Simulation summary

We ran r2SCAN+rVV10 on P42/nmc tetragonal Hf0.5Zr0.5O2:(La,H), La on 3.12% of cation sites, H on 1.56% of anion sites (fully relaxed, single Zr16Hf15LaO63H SQS) and found that its effective coordination number of lanthanum is 7.6, its d_mean(La), bond length is 2.372 Å, its effective coordination number of hafnium is 6.5, its d_mean(Hf), bond length is 2.135 Å, its effective coordination number of zirconium is 6.6 and its d_mean(Zr), bond length is 2.149 Å.
When antipolar Pbca-ZrO2 with 12.5% of the host cations replaced by lanthanum and 6.25% by molybdenum (fully relaxed, single Zr26La4Mo2O64 SQS) is calculated with r2SCAN+rVV10, the effective coordination number of lanthanum is 6.9, the d_mean(La), bond length is 2.389 Å, the effective coordination number of zirconium is 6.6, the d_mean(Zr), bond length is 2.151 Å, the effective coordination number of molybdenum is 5.5 and the d_mean(Mo), bond length is 1.926 Å.